Within r²SCAN with half a core hole, an O atom (neighbours Ga at 1.90 Å (which has 4 O), Zn at 2.14 Å (4 O), In at 2.18 Å (4 O), Zn at 2.22 Å (4 O); 2.51 Å from the defect) at an O vacancy (charge +2; the missing O was bonded to 1 Ga and 3 Zn; nearest metals Zn at 2.1 Å, Zn at 2.1 Å, Ga at 2.1 Å, Zn at 2.3 Å and Ga at 3.1 Å) in InGaZnO4 in the amorphous state (broadening width 1 eV, energies corrected to reproduce the experimental peak in ZnO) (remark: such values missed their lab check; a learned potential made the glass) is found to have an onset of the O K-edge absorption (where the cross-section reaches 0.25 Mb) of 531.71 eV, a centroid of the O K-edge absorption (over 528 to 548 eV) of 538.24 eV, a peak energy of the O K-edge absorption (1st of 3 peaks) of 534.4 eV, a peak energy of the O K-edge absorption (2nd of 3 peaks) of 536.4 eV and a peak energy of the O K-edge absorption (3rd of 3 peaks) of 542.9 eV.
Al-terminated L12 Al3Zr(100) with a flat, clean surface (primitive surface unit cell) was studied in LAK + Boltzmann transport (remark: the same calculation in r2SCAN missed its lab check on pure metals), where its diffuseness 1 - p of electron scattering (share of drift momentum lost, 0 if specular) equals 0.177, its added resistivity times thickness per surface of a thick film equals 3.30 μΩ cm nm, its diffuseness 1 - p of electron scattering (share of drift momentum lost, 0 if specular) (before relaxation) equals 0.183 and its added resistivity times thickness per surface of a thick film (if it were fully diffuse) equals 18.69 μΩ cm nm.
an O vacancy in amorphous In-Ga-Zn oxide (In:Ga:Zn = 3:1:1) (Fermi level at the conduction band minimum, against ½O2) was studied in HISS (remark: a learned potential made the glass; not checked against measurements), where its standard deviation over samples of the lowest formation energy plus long-range migration barrier (charge +2) equals 0.30 eV.
substitutional Cl on the S site in freestanding GaS monolayer was studied in DFT-HSE06, where its most stable charge with Fermi level in mid gap equals 1 e, its highest stable charge equals 1 e and its lowest stable charge equals -1 e.
Within r²SCAN+rVV10//rev-vdW-DF2, CHCHCHCHCHO* + O* → CHCCHCHCHO* + OH* on Mo(110) (remark: not checked against measurements) is found to have a reaction energy (each species adsorbed separately) of 0.40 eV.
Within CCSD(T)//ωB97X-D3(BJ), the process MgO(g) + e⁻ → Mg(g) + O⁺(g) + 2e⁻ (remark: not checked against measurements) is found to have a thermochemical threshold energy at 0 K of 15.70 eV.
Within transition-state theory on HSE06-D3(BJ)//r²SCAN+rVV10, the reaction Ru(tmm)(CO)3 → Ru(tmm)(CO)2* + CO (Ru(tmm)(CO)3 = tricarbonyl(trimethylenemethane)ruthenium) at a full inhibitor layer of butylphosphonic acid (bound by BuPO3H2 + H* → PC4H10O3* + H2; 5.1 per nm²), less one molecule per cell, on Si(100)-(2×1):H with one H per dimer atom (lateral cell area 1.18 nm², under 10 Pa of gas) (remark: not checked against measurements; from a constrained structure, not a true saddle; with estimated vibrations) is found to have a log10 of the rate constant of the reaction from the adsorbed state in s⁻¹ (250 °C) of -46.4.
the gas-phase dissociation Ga(allyl)Me⁻ → Ga(allyl)⁻ (rearranged) + CH3 was studied in ωB97M-V//ωB97X-D3(BJ) (remark: not checked against measurements), where its dissociation energy at 0 K equals 2.52 eV.